Calculated properties

Compound & Symmetry & System & Theory & Remark & Result \\
\hline
ZrTi3O8 & C222 & +2.4% shear strain between [100] and [010] & DFT (PBE) & doubtful: the cells may differ in a second way, such as a distortion that only some of them made, so their differences needn't come from the stated change & avg. NN distance rNN 1.937 Å \\
Ag5CuSn6 & P-3m1, No. 164 & -1% biaxial strain in the (0001) plane & CHGNet 0.3.0 (machine-learned potential) & - & strain-induced change in total energy 0.784 meV atom⁻¹; mean in-plane stress (negative in compression) -0.499 GPa \\